Compound; Case; Functional; Remark; log k (base 10, k in s⁻¹) for the surface reaction from the adsorbed state at 250 °C
a-SiO2 in the dried state (surface concentration of free OH: 1.4/nm²) with Si sites that are strained and exposed; reaction O-H* + Mo(PhEt)2 → O-Mo(PhEt)(PhEt·H)* (Mo(PhEt)2 = bis(ethylbenzene)molybdenum), at a gas pressure of 10 Pa, in a 1.45 nm² simulation cell; transition-state theory on HSE06-D3(BJ)//r2SCAN+rVV10; "r2SCAN+rVV10 missed its lab check on sticking probabilities; a lower path may exist; one patch of a glass that a learned potential made; the slab has a lower form; with estimated vibrations"; -2.2
bare Ru(0001); "reaction [C6H5S]* + Ru(tmm)(CO)3 → [C6H5S]Ru(tmm)(CO)2* + CO (Ru(tmm)(CO)3 = tricarbonyl(trimethylenemethane)ruthenium) at a full inhibitor layer of benzenethiol (bound by PhSH → C6H5S* + ½ H2; 1.9 per nm²), 1.57 nm² cell, gas at 10 Pa"; transition-state theory on rev-vdW-DF2//r2SCAN+rVV10; "not checked against measurements; from a constrained structure, not a true saddle; with estimated vibrations"; 2.3
OH-terminated a-MoO3 (4.1 OH/nm²) as a model for molybdenum native oxide; reaction Mo(C6H6)2 → Mo(C6H6)* + C6H6, at a gas pressure of 10 Pa, in a 1.46 nm² simulation cell; transition-state theory on optB88-vdW//r2SCAN+rVV10; "r2SCAN+rVV10 missed its lab check on sticking probabilities; a higher saddle may lie on the way; a lower path may exist; from a constrained structure, not a true saddle; its electronic state is in doubt; one patch of a glass that a learned potential made; other bonds change too; the path was followed in a higher electronic state; with estimated vibrations"; 5.3
hydroxylated monoclinic ZrO2(-111), with 4.5 bridging OH per nm², carrying the product of O-H* + MoO2(acac)2 → O-MoO2(acac)* + Hacac; reaction MoO2(acac)* + H2 → MoHO(OH)(acac)*, at a gas pressure of 10 Pa, in a 1.33 nm² simulation cell; transition-state theory on optB88-vdW//r2SCAN+rVV10; "not checked against measurements; with estimated vibrations"; -2.9